First-principles data

At the TASK level, MoNi3 (Pmmn) (cell chosen so that a < b) (remark: not checked against measurements) shows a Fermi surface area summed over both spins of 29.9 Å⁻², a mean Fermi velocity of 3.40 ×10⁵ m/s and a density of states at the Fermi level of 0.745 states/(eV atom).

According to TASK, Heusler LuCu2In (Fm-3m) (remark: not checked against measurements) has a Fermi surface area summed over both spins of 22.0 Å⁻², a mean Fermi velocity of 8.57 ×10⁵ m/s and a density of states at the Fermi level of 0.309 states/(eV atom).

According to r2SCAN, CaCu5-type YCu5 (remark: not checked against measurements) has a Fermi surface area summed over both spins of 31.9 Å⁻², a mean Fermi velocity of 7.19 ×10⁵ m/s and a density of states at the Fermi level of 0.428 states/(eV atom).

At the r2SCAN with spin–orbit coupling level, SrPd5 (P6/mmm) (remark: not checked against measurements) shows a Fermi surface area summed over both spins of 29.0 Å⁻², a mean Fermi velocity of 4.44 ×10⁵ m/s and a density of states at the Fermi level of 0.878 states/(eV atom).

At the r2SCAN with spin–orbit coupling level, L12 TaRh3 (remark: not checked against measurements) shows a Fermi surface area summed over both spins of 30.2 Å⁻², a mean Fermi velocity of 6.39 ×10⁵ m/s and a density of states at the Fermi level of 0.464 states/(eV atom).

At the LAK level, Mg2Cu (Fddd) (a < b < c axis setting) (remark: not checked against measurements) shows a Fermi surface area summed over both spins of 21.3 Å⁻², a mean Fermi velocity of 9.39 ×10⁵ m/s and a density of states at the Fermi level of 0.273 states/(eV atom).

According to r2SCAN, Al8Mo3 (C2/m) (remark: not checked against measurements; it has a gap in HSE06, so may be no metal) has a Fermi surface area summed over both spins of 0.675 Å⁻², a mean Fermi velocity of 2.47 ×10⁵ m/s and a density of states at the Fermi level of 0.0330 states/(eV atom).

According to TASK, Ta3Be2 (P4/mbm) (remark: not checked against measurements) has a Fermi surface area summed over both spins of 32.1 Å⁻², a mean Fermi velocity of 4.80 ×10⁵ m/s and a density of states at the Fermi level of 0.649 states/(eV atom).

At the LAK level, A15 Mo3Ge (Pm-3n) (remark: not checked against measurements) shows a Fermi surface area summed over both spins of 32.6 Å⁻², a mean Fermi velocity of 6.64 ×10⁵ m/s and a density of states at the Fermi level of 0.468 states/(eV atom).

According to TASK, LaCu2 (P6/mmm) (remark: not checked against measurements) has a Fermi surface area summed over both spins of 26.9 Å⁻², a mean Fermi velocity of 6.82 ×10⁵ m/s and a density of states at the Fermi level of 0.532 states/(eV atom).

At the r2SCAN level, CsCl-type ScAl (remark: not checked against measurements) shows a Fermi surface area summed over both spins of 15.5 Å⁻², a mean Fermi velocity of 5.40 ×10⁵ m/s and a density of states at the Fermi level of 0.357 states/(eV atom).

At the r2SCAN with spin–orbit coupling level, Mo2CoB2 (Immm) (remark: not checked against measurements) shows a Fermi surface area summed over both spins of 28.6 Å⁻², a mean Fermi velocity of 3.80 ×10⁵ m/s and a density of states at the Fermi level of 0.534 states/(eV atom).

According to r2SCAN, Ru2Si (Pnma) (remark: not checked against measurements) has a Fermi surface area summed over both spins of 24.7 Å⁻², a mean Fermi velocity of 3.36 ×10⁵ m/s and a density of states at the Fermi level of 0.720 states/(eV atom).

At the TASK level, Ni2ZnGe (Fm-3m) (remark: not checked against measurements) shows a Fermi surface area summed over both spins of 42.6 Å⁻², a mean Fermi velocity of 7.52 ×10⁵ m/s and a density of states at the Fermi level of 0.416 states/(eV atom).

At the RPBE level, L12 NbRh3 (remark: not checked against measurements) shows a Fermi surface area summed over both spins of 32.4 Å⁻², a mean Fermi velocity of 5.82 ×10⁵ m/s and a density of states at the Fermi level of 0.578 states/(eV atom).

According to PBEsol, tetragonal tin monophosphide (remark: not checked against measurements) has a Fermi surface area summed over both spins of 25.3 Å⁻², a mean Fermi velocity of 13.8 ×10⁵ m/s and a density of states at the Fermi level of 0.254 states/(eV atom).

At the r2SCAN level, L12 Al3Lu (Pm-3m) (remark: not checked against measurements) shows a Fermi surface area summed over both spins of 23.1 Å⁻², a mean Fermi velocity of 10.5 ×10⁵ m/s and a density of states at the Fermi level of 0.277 states/(eV atom).

According to TASK, scandium monogermanide (Cmcm) (remark: not checked against measurements) has a Fermi surface area summed over both spins of 19.0 Å⁻², a mean Fermi velocity of 5.53 ×10⁵ m/s and a density of states at the Fermi level of 0.444 states/(eV atom).

At the LAK level, LuRh3B2 (P6/mmm) (remark: not checked against measurements) shows a Fermi surface area summed over both spins of 24.3 Å⁻², a mean Fermi velocity of 6.16 ×10⁵ m/s and a density of states at the Fermi level of 0.352 states/(eV atom).

At the RPBE level, B2 MgAu (remark: not checked against measurements) shows a Fermi surface area summed over both spins of 33.6 Å⁻², a mean Fermi velocity of 13.7 ×10⁵ m/s and a density of states at the Fermi level of 0.291 states/(eV atom).

According to HSE06, C15 Al2Ca (Fd-3m) (remark: not checked against measurements) has a Fermi surface area summed over both spins of 26.7 Å⁻², a mean Fermi velocity of 9.80 ×10⁵ m/s and a density of states at the Fermi level of 0.367 states/(eV atom).

At the HSE06 level, WRh3 (P6_3/mmc) (remark: not checked against measurements; this method has a lower state, which isn't used) shows a Fermi surface area summed over both spins of 27.9 Å⁻², a mean Fermi velocity of 5.05 ×10⁵ m/s and a density of states at the Fermi level of 0.595 states/(eV atom).

At the LAK level, CaRh2Ge2 (I4/mmm) (remark: not checked against measurements) shows a Fermi surface area summed over both spins of 16.6 Å⁻², a mean Fermi velocity of 7.33 ×10⁵ m/s and a density of states at the Fermi level of 0.264 states/(eV atom).

According to HSE06, YRh5 (P6/mmm) (remark: not checked against measurements; the lattice has imaginary phonons at 295 K in one or more functionals) has a Fermi surface area summed over both spins of 42.3 Å⁻², a mean Fermi velocity of 6.15 ×10⁵ m/s and a density of states at the Fermi level of 0.816 states/(eV atom).